Simulation summary

## Si–O bond cleavage in Si(OSiH3)3-OH (SiO2 cluster model) by HF with acetic acid in aqueous solution, 3 further explicit waters, etchant at 1 mol/L, its parts already together, associative path
ωB97M-V/SMD//B3LYP-D4 results
remark: this method missed its lab check
gas-phase ΔEel part of the activation Gibbs energy at 25 °C: -26.1 kJ mol⁻¹
continuum solvation term of the activation Gibbs energy ΔG‡ at 25 °C: -2.2 kJ mol⁻¹
ΔZPVE term in ΔG‡ (25 °C): 14.3 kJ mol⁻¹
thermal enthalpy part of the Gibbs energy barrier at 25 °C: -5.4 kJ mol⁻¹
−TΔS contribution to ΔG‡ at 25 °C: 72.0 kJ mol⁻¹

## gaseous iPrOH, name: isopropanol
r²SCAN-D4//ωB97X-D3(BJ) results
first adiabatic ionization energy: 9.56 eV

## ferroelectric TaLiO3, Si_{O} center
hybrid DFT (HSE06) results
distance between Si and its nearest neighbor O in the +6 charge state: 1.79 angstrom
Si displacement from the ideal lattice site, charge state +6: 3.26 angstrom
distance between Si and its nearest neighbor O in the +4 charge state: 1.82 angstrom
Si displacement from the ideal lattice site, charge state +4: 2.02 angstrom
distance between Si and its nearest neighbor O in the +2 charge state: 1.70 angstrom
Si displacement from the ideal lattice site, charge state +2: 1.07 angstrom

## bare TiN(100) surface, reaction PhSH → SPh* + H* (by S-H scission, on the surface's metal atoms; PhSH = benzenethiol), 1.16 nm² cell
r²SCAN+rVV10 results
remark: not checked against measurements
annealed-surface reaction energy, separated reactants to adsorbed products: -2.08 eV

## MFM capacitor at V = 0 (film: Pca21 Hf0.5Zr0.5O2 (001), both electrodes: W (110)), 8 cation planes thick, ordered alloy, bcc W strained to fit the film, abrupt single-domain model, polarization counted from cubic fluorite, with 1/2 F added for each outermost cation at its top interface
PBEsol on r²SCAN+rVV10 geometries results
remark: not checked against measurements; such voltages were far off in lab checks, mostly with the wrong sign
built-in potential at zero displacement field (top minus bottom electron barrier): -0.09 V

## thermal ALD of Mo on Mo(110) from MoO2I2, then B2H6, doses: 10 Pa for 2 s then 100 Pa for 10 s, with 5 s purges
a mean-field microkinetic model on RPBE//rev-vdW-DF2 (worse than guessing on published processes) results
remark: this model missed its lab check; saturation is unsure, as dense layers rebuild the surface; no growth of Mo, with solid B favoured; that may be false, as this functional puts deposition too far uphill
net Mo atom uptake per ALD cycle at 200 °C: 0.00 atoms/nm²
net Mo atom uptake per ALD cycle at 300 °C: 0.00 atoms/nm²
net Mo atom uptake per ALD cycle at 400 °C: 0.00 atoms/nm²

## amorphous In-Zn-O with In:Zn = 1:5, Zn atom (bonded to 4 O; 2.40 Å from the defect) at interstitial H (charge -1; as a hydroxyl; nearest metals Zn at 2.4 Å, Zn at 2.4 Å, Zn at 2.6 Å, Zn at 2.8 Å and Zn at 2.9 Å)
DFT (r2SCAN) results
remark: not checked against measurements; a learned potential made the glass; it may ionize in a larger cell; metals trap two of the electrons, and in HSE06 such forms are almost never as stable as charge +1; includes a lasting rearrangement of the glass; without the cell's charged background, about 0.2 eV higher per unit of positive charge; with the core hole its sign may differ
initial-state Zn 1s binding energy relative to the average for zinc in the defect-free film: 0.00 eV
Zn 1s BE shift (initial state only, same atom, defective minus pristine): 0.13 eV

## MgZn2-type Na2Cs, r2SCAN structure
LAK + Boltzmann transport with a constant relaxation time results
remark: the same calculation in r2SCAN missed its lab check on Hall coefficients for a constant mean free path
295 K ordinary Hall coeff. (low field, B along a, − for electrons, + for holes): -7.70 ×10⁻¹⁰ m³/C
295 K low-field ordinary Hall coefficient (B along c, electrons negative, holes positive): 1.85 ×10⁻¹⁰ m³/C
ordinary RH at 295 K (low-field limit, directional average, negative if electron-like): -4.52 ×10⁻¹⁰ m³/C

## (111) surface of cubic bixbyite In2O3, initially clean, after substitution of 2 F for each of 1.7 O atoms per nm², reaction O(surface) + 2 HF(g) → 2 F(surface) + H2O(g), 1.78 nm² cell
rev-vdW-DF2//r²SCAN+rVV10 results
remark: not checked against measurements
mean energy of reaction for building up this coverage from zero: -1.92 eV
ΔEr averaged over the coverage interval starting at 0.6 nm⁻² and ending at this coverage: -1.89 eV

## gaseous IF7, name: iodine heptafluoride
binary-encounter-Bethe (BEB) theory on Hartree-Fock orbitals with an ωB97M-V threshold results
remark: not checked against measurements
total electron-impact ionization cross section at 15 eV: 0.0202 Å²
total electron-impact ionization cross section at 20 eV: 0.325 Å²
total electron-impact ionization cross section at 30 eV: 2.87 Å²
total electron-impact ionization cross section at 50 eV: 6.40 Å²
total electron-impact ionization cross section at 70 eV: 8.15 Å²
total electron-impact ionization cross section at 100 eV: 9.16 Å²

## freestanding (001)-oriented tetragonal Hf0.5Zr0.5O2 (P42/nmc) thin film with a thickness of 6 cation layers, indexed on a 3.6 × 3.6 × 5.2 Å cell, Hf and Zr in alternate planes, with 2 HF taken up on each face per 26 Å² cell
LDA on r²SCAN+rVV10 geometries results
remark: not checked against measurements
energy of the parent bulk crystal relative to the bulk monoclinic (P21/c) phase: 84.5 meV per cation

## GaAs, O_{As} center, charge +1, no free-carrier scattering
r²SCAN + T-matrix and Boltzmann transport results
remark: this method missed its lab check on dopants that give free carriers; the defect's scattering is probably a little low
κL at 300 K with 1 × 10¹⁷ defects/cm³: 42.5 W/m-K
κL at 300 K with 1 × 10¹⁸ defects/cm³: 41.8 W/m-K
κ_lat(300 K) at a defect concentration of 1×10¹⁹ cm⁻³: 36.8 W/m-K
lattice thermal conductivity at 300 K for a defect concentration of 1 × 10²⁰ cm⁻³: 21.4 W/m-K
phonon heat conductivity for 1 × 10²¹ defects per cubic centimeter at 300 K: 8.15 W/m-K

## NiSi (Pnma), vacancy-assisted Ga migration, on Si's site, paired with a vacancy of Si, axes b < a < c
RPBE on r²SCAN geometries results
remark: the same calculation in r2SCAN missed its lab check; an upper bound
Ea for diffusion at constant cv: 1.41 eV

## two H trapped at one O vacancy in amorphous In–Zn–O with an In:Zn cation ratio of 1:2, mean over sites
HISS + transition-state theory with r²SCAN prefactors results
remark: a learned potential made the glass; not checked against measurements; a larger cell would probably lower r2SCAN's barrier at some sites
log10 of the rate per second for two metal-bound H converting to H2, lowest-barrier path, charge 0, at 100 °C: -5.6
log10 of the rate per second for two metal-bound H converting to H2, lowest-barrier path, charge 0, at 250 °C: -0.2
log10 of the rate per second for two metal-bound H converting to H2, lowest-barrier path, charge 0, at 400 °C: 2.8

## TaSi2 (P6222), W migration by the interstitial mechanism
PBEsol on r²SCAN geometries results
remark: not checked against measurements
migration energy for three-dimensional diffusion: 1.10 eV
formation energy of the highest transition state for W migration, referenced to bulk W: 6.81 eV

## HfO2 on In-terminated InP(001), O atom (bonded to 3 Hf at 2.10 to 2.21 Å; 5.5 Å into the amorphous HfO2 from the interface) in a stack
HSE06 ΔSCF results
remark: atoms' shifts narrowly missed their lab check; one small model of the interface
O 1s binding energy shift relative to the average inside the amorphous HfO2: -0.28 eV

## fcc Rh Σ3(112)[1-10] symmetrical tilt grain boundary with Cl solute, one solute atom per 0.71 nm²
RPBE results
remark: only its sign in r2SCAN was checked against measurements
Rice-Wang change in cleavage work per impurity atom (negative when embrittling), impurity at its minimum-energy site on either cleaved surface: -4.09 eV

## the gas-phase reaction ZrCp2(OMe)2 → ZrCp2(OMe) + OMe
a collision-limit estimate on CCSD(T)//PBE0-D3(BJ) results
remark: not checked against measurements
upper bound on log10(k∞/s⁻¹) at 200 °C: -24.7
upper bound on log10(k∞/s⁻¹) at 300 °C: -17.1
upper bound on log10(k∞/s⁻¹) at 400 °C: -11.7

## monoclinic HfO2 (P2_1/c), In_{Hf}-V_{O} complex, charge +2, spin 1/2, on the O site with 3 Hf at a mean 2.08 Å, about C1 symmetry
DD-PBE0 on HSE06 geometries results
N↑ − N↓ summed over all Hf atoms: -0.03 electrons
N↑ − N↓ summed over all In atoms: 0.00 electrons
N↑ − N↓ summed over all O atoms: 1.03 electrons

## missing N atom near the SiO2-on-Si3N4 interface, 4.6 Å into the amorphous Si3N4 from interface 1, at a site bonded to 3 Si
hybrid DFT (HSE06) results
remark: one site in one model; not converged with the cell's size; this method missed its lab check
effective correlation energy U_eff at charge state +1: 2.59 eV
effective correlation energy U_eff at charge state 0: 0.19 eV
effective correlation energy U_eff at charge state -2: 0.34 eV

## surface-hydroxylated (0001) α-Al2O3 (areal density of bridging OH = 15.3 nm⁻²), surface O atom (bonded to 2 Al, and to Hf of the adsorbate; accepting an H bond from O; level with the adsorbate-free surface's top heavy atom) beside the adsorbed product of the step O-H* + Hf(NEt2)4 → O-Hf(NEt2)3* + HNEt2, coverage 0.73 per nm²
r²SCAN+rVV10 results
remark: the product may have lower forms
minimum O–Al bond length: 1.80 angstrom
d_max(O–Al): 1.90 angstrom
oxygen–hafnium bond distance to the adsorbate: 2.05 angstrom
H···A distance as acceptor A in O–H···A: 2.18 angstrom

## the reaction AlH(N(CH3)3)* → AlH* + N(CH3)3* on Co(0001)
r²SCAN+rVV10//rev-vdW-DF2 results
remark: the same calculation in rev-vdW-DF2 missed its lab check
barrier height from the adsorbed reactant to the transition state: 0.79 eV

## gas-phase protolysis Pt(CH3)3Cp + HCl → Pt(CH3)2CpCl + CH4
r²SCAN-D4//ωB97X-D3(BJ) results
remark: the same calculation in ωB97M-V missed its lab check on transition metals' reaction enthalpies
H(products) − H(reactants) at 298 K: -75.8 kJ mol⁻¹

## In-Ga-Zn oxide (amorphous, 2:1:1 metal atomic ratio), O atom (bonded to 2 In, 1 Ga and 1 Zn; 3.05 Å from the defect) at interstitial H (charge +1; as a hydroxyl; nearest metals Zn at 2.2 Å, Ga at 2.4 Å, Zn at 2.4 Å, In at 2.6 Å and In at 2.8 Å)
DFT (r2SCAN) results
remark: such values missed their lab check; a learned potential made the glass
electric quadrupole coupling constant C_Q of the O-17 nucleus: -2.73 MHz
EFG asymmetry parameter η: 0.56